compound  space group  theory  remark  energy of mixing from Ni2In3Bi and Ni2In3Sb in the Fmm2 structure [meV/atom]
Ni4In6BiSb  Amm2  optPBE-vdW  doubtful: it includes the strain energy of another functional's geometry  -1.350